Calculated properties

compound & space group & method & result \\
\hline
InFeNaF6 & #102 & r2SCAN+U & average QTAIM charge of Na 0.91 e; average QTAIM charge of Fe 1.62 e; average QTAIM charge of In 2.20 e; average QTAIM charge of F -0.79 e \\
YBi2O4Br & P4/mmm & r²SCAN & average QTAIM charge of Y 2.29 e; average QTAIM charge of Bi 1.87 e; average QTAIM charge of O -1.32 e; average QTAIM charge of Br -0.72 e \\
Ca2NiIr3Ga4 & P-4m2 & r²SCAN & average QTAIM charge of Ca 1.44 e; average QTAIM charge of Ni -0.24 e; average QTAIM charge of Ir -1.41 e; average QTAIM charge of Ga 0.39 e \\
MoO2 & #62 & r2SCAN+U & average QTAIM charge of Mo 2.35 e; average QTAIM charge of O -1.18 e \\
SrBa2SbO6 & #148 & r²SCAN & average QTAIM charge of Ba 1.60 e; average QTAIM charge of Sr 1.59 e; average QTAIM charge of Sb 3.05 e; average QTAIM charge of O -1.31 e \\
MoZnF5 & #15 & r2SCAN+U & average QTAIM charge of Zn 1.55 e; average QTAIM charge of Mo 2.21 e; average QTAIM charge of F -0.75 e \\
Ru2FrO8 & #166 & r²SCAN & average QTAIM charge of Fr 0.96 e; average QTAIM charge of Ru 2.34 e; average QTAIM charge of O -0.70 e \\
AuIrLa2 & #166 & r²SCAN & average QTAIM charge of La 1.48 e; average QTAIM charge of Ir -1.79 e; average QTAIM charge of Au -1.16 e \\
UBi3Rb3S8 & #166 & r2SCAN+rVV10 & average QTAIM charge of Rb 0.81 e; average QTAIM charge of Bi 1.39 e; average QTAIM charge of U 2.11 e; average QTAIM charge of S -1.09 e \\
Ti4CaO8 & #12 & r2SCAN+U & average QTAIM charge of Ca 1.64 e; average QTAIM charge of Ti 2.19 e; average QTAIM charge of O -1.30 e \\
Pd12YB4 & #204 & r²SCAN & average QTAIM charge of Y 1.79 e; average QTAIM charge of Pd -0.22 e; average QTAIM charge of B 0.21 e \\
La2O2Se & I4/mmm & r²SCAN & average QTAIM charge of La 2.04 e; average QTAIM charge of O -1.34 e; average QTAIM charge of Se -1.39 e \\
RuNbSi & #62 & r²SCAN & average QTAIM charge of Nb 1.26 e; average QTAIM charge of Ru -1.10 e; average QTAIM charge of Si -0.16 e \\
LuOs3B2 & P6/mmm & r²SCAN & average QTAIM charge of Lu 1.69 e; average QTAIM charge of Os -0.41 e; average QTAIM charge of B -0.23 e \\
barite-type CsClO4 & - & r²SCAN & average QTAIM charge of Cs 0.94 e; average QTAIM charge of Cl 3.32 e; average QTAIM charge of O -1.07 e \\
FeTlCl3 & #12 & r2SCAN+U+rVV10 & average QTAIM charge of Tl 0.78 e; average QTAIM charge of Fe 1.31 e; average QTAIM charge of Cl -0.70 e \\
Al2Pt7CaBa2 & #166 & r²SCAN & average QTAIM charge of Ba 1.24 e; average QTAIM charge of Ca 1.47 e; average QTAIM charge of Pt -1.17 e; average QTAIM charge of Al 2.11 e \\
V4O7F5 & #1 & r2SCAN+U & average QTAIM charge of V 2.36 e; average QTAIM charge of O -0.86 e; average QTAIM charge of F -0.69 e \\
SnIn5SrBa4 & #187 & r²SCAN & average QTAIM charge of Ba 1.12 e; average QTAIM charge of Sr 1.31 e; average QTAIM charge of In -0.71 e; average QTAIM charge of Sn -2.22 e \\
AlIrLa & #62 & r²SCAN & average QTAIM charge of La 1.38 e; average QTAIM charge of Ir -2.78 e; average QTAIM charge of Al 1.40 e \\
Mn5W2VB2 & #127 & r²SCAN & average QTAIM charge of V 0.82 e; average QTAIM charge of W 0.52 e; average QTAIM charge of Mn -0.01 e; average QTAIM charge of B -0.90 e \\
La14ScSn & P4/mmm & r²SCAN & average QTAIM charge of La 0.12 e; average QTAIM charge of Sc 0.18 e; average QTAIM charge of Sn -1.81 e \\
Ti2V4Al3N3 & C2/c & r²SCAN & average QTAIM charge of Ti 1.40 e; average QTAIM charge of V 0.92 e; average QTAIM charge of Al -0.42 e; average QTAIM charge of N -1.75 e \\
C14H15FO3S & P-1 & r2SCAN+rVV10 & average QTAIM charge of C 0.21 e; average QTAIM charge of H 0.09 e; average QTAIM charge of O -1.21 e; average QTAIM charge of S 0.06 e; average QTAIM charge of F -0.70 e \\
LiNiIrF6 & P42nm & r2SCAN+U & average QTAIM charge of Li 0.92 e; average QTAIM charge of Ni 1.51 e; average QTAIM charge of Ir 1.75 e; average QTAIM charge of F -0.70 e \\
Ga2AgSc2 & #12 & r²SCAN & average QTAIM charge of Sc 1.53 e; average QTAIM charge of Ag -0.96 e; average QTAIM charge of Ga -1.04 e \\
TeSeO & #11 & r2SCAN+rVV10 & average QTAIM charge of Te 1.67 e; average QTAIM charge of Se -0.52 e; average QTAIM charge of O -1.15 e \\
In2PdSc & #63 & r²SCAN & average QTAIM charge of Sc 1.54 e; average QTAIM charge of Pd -1.29 e; average QTAIM charge of In -0.13 e \\
RuCo3La2As4 & #115 & r²SCAN & average QTAIM charge of La 1.53 e; average QTAIM charge of Co -0.09 e; average QTAIM charge of Ru -0.37 e; average QTAIM charge of As -0.61 e \\
AuTeBr8 & P-1 & r2SCAN+rVV10 & average QTAIM charge of Au 0.53 e; average QTAIM charge of Te 1.42 e; average QTAIM charge of Br -0.24 e \\
Pd9MgY2 & #123 & r²SCAN & average QTAIM charge of Y 1.74 e; average QTAIM charge of Mg 1.61 e; average QTAIM charge of Pd -0.56 e \\
TlCs2Br3 & #12 & r2SCAN+rVV10 & average QTAIM charge of Cs 0.83 e; average QTAIM charge of Tl 0.68 e; average QTAIM charge of Br -0.78 e \\